Simulation summary

We ran LDA on Sb substituting for Si in SiWO5 [C2/c] (1 in 4) and found that its net spin magnetisation per cell is 0.998 Bohr magnetons and its largest local magnetic moment (spin contribution) is 0.153 Bohr magnetons.

When an antimony atom occupying a tin lattice site (site 1 of 3) in Sn4ZnPd3La2 [C222] (substituted fraction x = 1/12) is calculated with rev-vdW-DF2 (remark: doubtful: it includes the strain energy of another functional's geometry), the substitutional energy is 0.1 eV.

We ran HSE06 on the (11-20) surface of PdNi2Si4 [R-3m] (9.1 Å film) (remark: doubtful: it includes the strain energy of another functional's geometry) and found that its E_surf is 1.5 J/m².

We ran PBEsol on a neutral germanium vacancy (site 2 of 5) in Ge5Si7 [Pm] (24-atom supercell, Si-rich conditions) and found that its formation enthalpy is 2.6 eV.